At the DFT-HSE06 level, Cu in an interstitial position (Cuᵢ) in Zn₂SnO₄ in P4₁22 shows a distance from the Cu atom to its nearest neighbour, O (charge +2) of 1.93 Å and a distance from the Cu atom to its nearest neighbour, O (charge +1) of 1.81 Å.
At the DFT-HSE06 level, a Cu substitutional on Zr (Cu_Zr) in HfZrO₄ in Cmmm shows a distance from the Cu atom to its nearest neighbour, O (charge -1) of 2.05 Å, a displacement of the Cu atom from the lattice site (charge -1) of 0.00 Å, a distance from the Cu atom to its nearest neighbour, O (charge -2) of 2.04 Å, a displacement of the Cu atom from the lattice site (charge -2) of 0.01 Å, a distance from the Cu atom to its nearest neighbour, O (charge -3) of 2.13 Å and a displacement of the Cu atom from the lattice site (charge -3) of 0.30 Å.
According to DFT-HSE06, a Cu substitutional on Nb (Cu_Nb) in B-Nb₂O₅ in C2/c (remark: this charge state isn't settled) has a distance from the Cu atom to its nearest neighbour, O (charge +4) of 1.91 Å and a displacement of the Cu atom from the lattice site (charge +4) of 0.40 Å.